## Ca2ZnAl (Amm2)
r²SCAN results
imaginary part of the dielectric constant due to interband transitions at 3 eV: 5.3
imaginary part of the dielectric constant due to interband transitions at 5 eV: 4.8

## orthorhombic YMg14Ni (Amm2, no. 38)
r²SCAN results
imaginary part of the dielectric constant due to interband transitions at 3 eV: 5.2
imaginary part of the dielectric constant due to interband transitions at 5 eV: 1.4